Calculated properties

According to DFT (r2SCAN), a B substitutional on O in MgAl2O4 spinel in Fd-3m (remark: this charge state isn't settled) has a d_min(B–O), q = +5 of 1.38 angstrom, a displacement of B from the lattice site in charge state +5 of 2.78 angstrom, a d_min(B–O), q = +3 of 1.42 angstrom, a displacement of B from the lattice site in charge state +3 of 1.54 angstrom, a d_min(B–O), q = +2 of 1.54 angstrom and a displacement of B from the lattice site in charge state +2 of 1.41 angstrom.

At the hybrid DFT (HSE06) level, B on O's site in monoclinic HfO2 in P21/c (on the 4e site with 3 Hf + 1 O neighbours at a mean 2.19 Å) shows a d_min(B–O), q = 0 of 1.49 angstrom, a displacement of B from the lattice site in charge state 0 of 1.18 angstrom, a d_min(B–O), q = -1 of 1.57 angstrom, a displacement of B from the lattice site in charge state -1 of 1.17 angstrom, a d_min(B–Hf), q = -3 of 2.15 angstrom and a displacement of B from the lattice site in charge state -3 of 0.95 angstrom.

At the DD-RSH-CAM level, a B interstitial defect in α-Ga2O3 in R-3c shows a d_min(B–O), q = +3 of 1.38 angstrom and a d_min(B–O), q = +1 of 1.51 angstrom.

According to DD-RSH-CAM, a B substitutional on O in WO3 in P21/c (Wyckoff position 4e, coordinated by 2 W at 1.91 Å on average) (remark: this charge state isn't settled) has a d_min(B–O), q = +5 of 1.34 angstrom, a displacement of B from the lattice site in charge state +5 of 1.69 angstrom, a d_min(B–O), q = +4 of 1.35 angstrom and a displacement of B from the lattice site in charge state +4 of 1.84 angstrom.

At the DD-RSH-CAM level, a B substitutional on O in ordered Hf0.5Zr0.5O2 in P21 (ordered alloy structure, 2a position with a local environment of 2 Zr, 1 Hf and 1 O, site–neighbour distances averaging 2.21 Å) shows a d_min(B–O), q = +3 of 1.48 angstrom, a displacement of B from the lattice site in charge state +3 of 1.27 angstrom, a d_min(B–O), q = +2 of 1.44 angstrom, a displacement of B from the lattice site in charge state +2 of 1.39 angstrom, a d_min(B–O), q = +1 of 1.50 angstrom and a displacement of B from the lattice site in charge state +1 of 1.30 angstrom.

According to DFT (r2SCAN), a B substitutional on O in ZnInGaO4 in R3m (site 3a, first coordination shell 3 × Ga, average site–Ga distance 1.91 Å) has a d_min(B–O), q = +5 of 1.38 angstrom, a displacement of B from the lattice site in charge state +5 of 2.50 angstrom, a d_min(B–O), q = +3 of 1.39 angstrom and a displacement of B from the lattice site in charge state +3 of 2.49 angstrom.

According to hybrid DFT (HSE06), a B substitutional on Zr in tetragonal ZrO2 has a d_min(B–O), q = +3 of 1.38 angstrom, a displacement of B from the lattice site in charge state +3 of 1.20 angstrom, a d_min(B–O), q = -1 of 1.35 angstrom and a displacement of B from the lattice site in charge state -1 of 1.36 angstrom.

At the DFT (r2SCAN) level, a B substitutional on Sc in cubic Sc2O3 in Ia-3 (at the 24d position, 6 × O at ⟨d⟩ = 2.12 Å) shows a d_min(B–O), q = +4 of 1.40 angstrom, a displacement of B from the lattice site in charge state +4 of 0.98 angstrom, a d_min(B–O), q = +3 of 1.45 angstrom, a displacement of B from the lattice site in charge state +3 of 0.78 angstrom, a d_min(B–O), q = +1 of 1.40 angstrom and a displacement of B from the lattice site in charge state +1 of 0.95 angstrom.

According to DFT (r2SCAN), a B substitutional on O in rhombohedral LiNbO3 in R3c has a d_min(B–O), q = -1 of 1.38 angstrom, a displacement of B from the lattice site in charge state -1 of 1.57 angstrom, a d_min(B–Nb), q = -3 of 2.08 angstrom and a displacement of B from the lattice site in charge state -3 of 0.79 angstrom.